First-principles data

HfBe₅ [P6/mmm], at the r2SCAN equilibrium geometry by r2SCAN + Boltzmann transport with a constant mean free path (remark: this method missed its lab check) => apparent carrier concentration from the magnitude of the mean Hall coefficient at 295 K 1.15 ×10²² cm⁻³, Hall mobility at 295 K normalized to a 1 nm mean free path 2.98 cm2/V·s
diamond cubic silicon, O interstitial defect next to a N interstitial defect, charge -1, atom: O with 2 Si at 1.64 to 1.65 Å, part of the defect by r2SCAN ΔSCF (remark: such values missed their lab check; one k-point can split like atoms by about 0.3 eV) => O 1s BE shift referenced to the O_i defect with charge 0 0.05 eV, O 1s BE shift due to initial-state effects, relative to the O_i defect at q = 0 0.13 eV, final-state screening term in ΔE_B(O 1s) relative to O_i(q = 0) -0.08 eV
α-Al2O3 [R-3c], Zn on Al's site by DD-RSH-CAM (remark: a lower state may be missing; a further charge may be stable; this method missed its lab check) => most positive thermodynamically stable charge state 1 e, lower end of the stable charge-state range -1 e
stack of two identically oriented PtSe₂ monolayers in the AbC BcA arrangement, stacking written from the bottom layer up, anion sites capitalized by DFT (LDA) (remark: not checked against measurements) => stacking energy relative to AbC AbC 99.22 meV per unit cell, perpendicular distance between facing atomic planes of neighbouring layers 2.949 angstrom, rigid-layer shear mode frequency 11.1 cm-1, rigid-layer LBM frequency 28.1 cm-1
gas-phase dissociative ionization e⁻ + Si(O)MeF → SiMeF⁺ + O + 2 e⁻ by B2GP-PLYP-D3(BJ)//ωB97X-D3(BJ) (remark: not checked against measurements) => thermochemical threshold E_th(0 K) 14.92 eV
amorphous InGaZnO4 (cooled at 270 K/ps), Ga atom (bonded to 4 O; 3.95 Å from the defect) at an O vacancy (charge +2; the missing O was bonded to 1 In, 2 Ga and 1 Zn; nearest metals Ga at 2.1 Å, In at 2.2 Å, Ga at 2.3 Å, Zn at 2.4 Å and Ga at 3.6 Å) by DFT (r2SCAN) (remark: not checked against measurements; a learned potential made the glass; without the cell's charged background, about 0.2 eV higher per unit of positive charge; with the core hole its sign may differ) => Ga 1s BE shift (initial state only) vs. mean Ga BE of the defect-free film 0.43 eV, initial-state gallium 1s core-electron binding energy minus that of the same atom without the defect 0.08 eV
Si–N bond cleavage in Si(NH₂)₃-NHBH₂ (a cluster model of SiBN) by OH⁻ in aqueous solution, 3 additional explicit water molecules, 1 M etchant, associative mechanism by ωB97M-V/C-PCM//B3LYP-D4 (remark: this method missed its lab check; ωB97M-V's Si-N barriers are far below those from measured etch rates) => activation free energy at 25 °C (largest rise from the reactants or any earlier minimum) 73.1 kJ/mol, log10 of the Eyring rate constant per bond (s⁻¹) at 25 °C and 1 M etchant 0.0
wurtzite gallium nitride, Ga-on-N antisite, spin-polarized, total moment 3 μB at charge state +1 and 2 μB at charge state 0 by hybrid DFT (HSE06) => offset ΔQ of the potential energy curve minima for charge states +1 and 0 1.71 amu^½ Å, maximum ionic displacement between the +1 and 0 charge states 0.10 angstrom
cleavage of the Si–N bond of the silicon nitride cluster model Si(NHSiH₃)₂(OH)-NHSiH₃ by H₃PO₄ in aqueous solution, plus 3 explicit H2O, etchant conc. 1 M, proceeding associatively on a path other than the lowest found by PBE0-D3(BJ)/SMD//B3LYP-D4 (remark: this method missed its lab check; ωB97M-V's Si-N barriers are far below those from measured etch rates) => activation free energy at 25 °C (largest rise from the reactants or any earlier minimum) 50.7 kJ/mol
Hf(NH2)Cl4 adsorbed on Hf/N-terminated HfN(100) by rev-vdW-DF2 (remark: the program warned about an electronic state) => d_N–H of the adsorbed species 1.03 angstrom
the reaction SiOC(CF3)(CHC(CF3)(O))* → hfac* + Si* on Rh(211), hfac: hexafluoroacetylacetonate by harmonic transition-state theory on optB88-vdW//rev-vdW-DF2 (remark: the same calculation in rev-vdW-DF2 missed its lab check on barriers; the barrier may be too low, as DFT didn't follow the whole path) => log10(k_1/s⁻¹), forward step, T = 200 °C 0.3, log10(k_1/s⁻¹), forward step, T = 300 °C 2.4, log10(k_1/s⁻¹), forward step, T = 400 °C 3.9, log10 of the site-normalized backward rate constant in s⁻¹ at unit coverages, 300 °C 5.3
TiHCl adsorbate on the N/Ti-terminated TiN(100) facet by r2SCAN+rVV10//rev-vdW-DF2 (remark: the same calculation in rev-vdW-DF2 missed its lab check) => formation energy relative to Ti(s) and HCl(g) -2.00 eV
first transition state in the aqueous cleavage of the B-N bond of B(OH)2-NHSiH3 (a cluster model of SiBN) by acid hydrolysis with H3O⁺, 3 further explicit waters, etchant at 1 mol/L, associative path; at this point: B-O forms by ωB97M-V/SMD//B3LYP-D4 => B–N(leaving group) Wiberg bond index 0.72, IAO-derived charge of the boron center 0.90 e, IAO charge on the leaving N -0.82 e, Wiberg bond order (WBO) of the forming boron–oxygen bond 0.18
the gas-phase dissociation CCl2BrI → CCl2Br + I by PBE0-D3(BJ)//ωB97X-D3(BJ) (remark: not checked against measurements) => bond dissociation energy (BDE) at 0 K 1.53 eV
CH₃CH₂CH₂CH₂ on Al-terminated θ-CuAl₂(001) by rev-vdW-DF2 => shortest C-Al distance (adsorbate C, surface Al) 2.03 angstrom, d_max(C-C) within the adsorbate 1.53 angstrom
product complex of the gas-phase reaction SiCl3(CH2CH2CH3) + Si(OH)(NH2)3 → Si(NH2)3(OSiCl2(CH2CH2CH3)) + HCl, singlet; second reactant: a molecular model of a silanol on nitride; surface modeled: silicon nitride by PW6B95-D3(BJ)//ωB97X-D3(BJ) (remark: not checked against measurements) => enthalpy relative to the separated reactants at 298 K -78.8 kJ/mol
the reaction CN* → C* + N* on Si-terminated NbSi2(10-12) by r2SCAN+rVV10//rev-vdW-DF2 (remark: the same calculation in rev-vdW-DF2 missed its lab check; the surface itself rearranges; a much lower path may exist) => activation barrier relative to the adsorbed reactant 1.54 eV
B1 MgO with 1 substitutional Be on the Mg sublattice per 16-formula-unit supercell, (111) film clamped to the lattice of TiN, space group Cm, pseudocubic axes a ≤ b ≤ c by r2SCAN+rVV10 (remark: not checked against measurements) => a-axis length 4.202 angstrom, cell length b 4.204 angstrom, lattice parameter c 4.204 angstrom, V_f.u. 18.56 Å^3, maximum lattice angle deviation from 90° 0.8 °
the aqueous cleavage of the Si-O bond of Si(OH)3-OH by H3PO4, 3 further explicit waters, etchant at 1 mol/L, associative path by LC-ωPBE-D3(BJ)/SMD//B3LYP-D4 (remark: this method missed its lab check) => relative free energy of the product complex (PC) at 25 °C, with the sum of the isolated reactants set to zero 12.4 kJ/mol
metathesis reaction NbBr₅ + BH₃ → NbHBr₄ + BH₂Br in the gas phase by PW6B95-D3(BJ)//ωB97X-D3(BJ) (remark: not checked against measurements) => ΔH_rxn at 298 K 11.4 kJ/mol
the aqueous cleavage of the Si-O bond of Si(OH)2F-OSiH3 (a cluster model of SiO2) by water (helped by H3PO4), 3 further explicit waters, etchant at 1 mol/L, associative path by ωB97M-V/C-PCM//B3LYP-D4 (remark: this method missed its lab check; the change with temperature is unreliable) => log10 of the Eyring rate constant per bond (s⁻¹) at 80 °C and 1 M etchant 1.8, log10 of the Eyring rate constant per bond (s⁻¹) at 160 °C and 1 M etchant 1.6
β-Si₃N₄(0001) slab terminated by 6.0 NH₂ and 6.0 NH per square nanometer of surface, surface N atom (bonded to 2 H, and to C of the adsorbate; donating an H bond to N; 0.8 Å above the adsorbate-free surface's top heavy atom) beside reacted CO (turned into CH2NO (with NH2 from the slab, on Si)), adsorption density 0.67 nm⁻² by HSE06 ΔSCF on r2SCAN+rVV10 geometries (remark: its lab check passed, but had no case like this; other products may be lower) => E_B(N 1s) (adsorbate-free surface E_vac = 0, calibrated to one experimental line) 403.50 eV, E_B(N 1s) − E_B(substrate N 1s) 3.06 eV
gas-phase reaction e + W(OH) → W⁺ + OH + 2e by r2SCAN-D4//ωB97X-D3(BJ) (remark: not checked against measurements; a ground state's spin is unsure) => thermochemical threshold E_th(0 K) 11.94 eV
gaseous Mo(iPrCp)⁻, anion of: (isopropylcyclopentadienyl)molybdenum by ωB97M-V//ωB97X-D3(BJ) => GS spin multiplicity 7